Simulation summary

r2SCAN0 gives lanarkite (Pb2O(SO4)) a ΔEf of -1.5 eV per atom. In the lab, it shows a formation enthalpy of -1182 kJ/mol (lanarkite, 298 K).

r²SCAN gives the (001) facet of Ti4WC5 (I4/m, no. 87) a surface energy per unit area of 1.6 J m-2.

strained cells' stresses (r2SCAN+rVV10) predicts that Ag2CdGeTe4 (I-4) has a longitudinal elastic constant supplied to AMSET of 64 GPa.

Boltzmann equation in PET-OMat, on a structure that the potential relaxed and DFT didn't predicts that Gd3InO6 (Ia-3, no. 206) (temperature: 300) has an average fractional linewidth Γ/ω at T = 300 K from the phonon BTE with an ML potential of 2.87 %, a fractional contribution of the wave-like channel to κph at T = 300 K from the BTE using a machine-learning potential (MLP) of 11.71 %, a 4ph share of the total scattering rate of heat-carrying phonons at 300 K (phonon BTE with an ML potential) of 3.4 % and a phonon MFP at 50% of cumulative κL at 300 K from the Boltzmann transport equation with an MLIP of 69.8 nm.